- Cu2O(100) with 5.6 bridging OH per nm² (a model of copper's native oxide), reaction Ru(tmm)(CO)3 → Ru(tmm)(CO)2* + CO (Ru(tmm)(CO)3 = tricarbonyl(trimethylenemethane)ruthenium), 1.43 nm² cell: r²SCAN+rVV10 (remark: the saddle may be that of another motion) partial charge of the reacting O atom at the transition state from Bader analysis -1.18 e, partial charge of the reacting Ru atom at the transition state from Bader analysis 0.78 e, partial charge of the reacting C atom at the transition state from Bader analysis 1.00 e
- reaction Ru(chd)(CO)2* → Ru(CO)2* + chd* on Ru(10-15), chd: 1,3-cyclohexadiene: harmonic transition-state theory on rev-vdW-DF2 (remark: this method missed its lab check on barriers; the barrier may be far too high, as the path may not begin at the reactant's lowest pose) log10 of the forward rate constant in s⁻¹ at 200 °C 5.7, log10 of the forward rate constant in s⁻¹ at 300 °C 7.1, log10 of the forward rate constant in s⁻¹ at 400 °C 8.2, common logarithm of the rate constant of the back reaction in s⁻¹ per site, at 300 °C and unit coverages 3.9
- TiN(001)/a-ZrO₂/TiN(001) stack, interface 2: PBEsol (remark: one small model of the interface; the same calculation in HSE06 failed its lab check on electron barriers) p-type SBH, EF − E_VBM(oxide) 2.94 eV
- diamond cubic Si (Fd-3m), Fe on Si's site, charge +1, spin 3/2, about Cs symmetry, nucleus: Si with 4 Si at 2.36 to 2.37 Å, 5.98 Å from the atom with the most spin, mean of 2 alike: DD-PBE0 on HSE06 geometries (remark: not fully relaxed; may be spin-contaminated; not a gapped ground state in this method; sensitive to the k-mesh; the isotropic part lacks core polarization) Fermi-contact hyperfine coupling a for silicon-29 1.30 MHz, anisotropic ²⁹Si hyperfine constant b (A∥ = a + 2b) 0.65 MHz
- Al₀.₂₅Ga₀.₇₅N/GaN(0001) with the Al₀.₂₅Ga₀.₇₅N coherently strained to the substrate, N atom (bonded to 3 Ga at 1.99 Å and 2 Al at 2.02 to 2.29 Å; 5.0 Å from the defect's centre; 4.0 Å into the Al0.25Ga0.75N from the interface at the N face (000-1) of GaN) at an N vacancy (charge +3; 0.9 Å into the GaN from the interface at the N face (000-1) of GaN) in a stack: PBEsol ΔSCF on HSE06 geometries (remark: atoms' shifts narrowly missed their lab check; one small model of the interface; the alloy is an ordered stand-in) N 1s CLS vs. the same atom with the defect absent 1.22 eV, initial-state term of ΔEB(N 1s) relative to the same atom in the defect-free model 1.34 eV, N 1s chemical shift due to final-state effects, relative to the same atom in the defect-free system -0.12 eV
- SiZr₂ (I4/mcm), 0.2 at.% excess Si: r²SCAN + dilute-defect thermodynamics (remark: this method missed its lab check on diffusion in compounds; a lower path may exist) effective activation energy for Si-vacancy-mediated diffusion in the basal plane at 300 °C (formation + migration) 9.80 eV, Q_eff ⊥ c (300 °C, Si antisite-vacancy pair, formation + migration) 4.48 eV, Q_eff ⊥ c (300 °C, Zr antisite-vacancy pair, formation + migration) 14.83 eV, effective activation energy for divacancy-mediated diffusion in the basal plane at 300 °C (formation + migration) 8.21 eV, in-plane (basal) effective diffusion activation energy for interstitial Si at 300 °C, sum of formation and migration energies 3.65 eV, in-plane (basal) effective diffusion activation energy for interstitial Zr at 300 °C, sum of formation and migration energies 7.48 eV
- GaInO₄Zn (P2/m), silicon–fluorine complex (Si_Ga–Fᵢ), Ga and Zn ordered in rows, charge +1, spin 1/2, about C1 symmetry, nucleus: F with 1 Ga at 1.84 Å and 1 Zn at 1.95 Å, part of the defect, 2.29 Å from the atom with the most spin: HSE06 (remark: a lower, rearranged state exists; in a test radical the isotropic part was over 25% off the all-electron value) a_iso(¹⁹F) 115 MHz, axial component b of the fluorine-19 hyperfine interaction (A∥ = a_iso + 2b) 69.1 MHz
- OH-terminated α-cristobalite SiO₂(101) (4.9 single Si-OH per nm²) after uptake of 0.6 HCl per nm², reaction HCl(g) → HCl(surface, split or whole), 1.63 nm² cell: r²SCAN+rVV10 (remark: not checked against measurements) avg. reaction energy, zero to current coverage -0.49 eV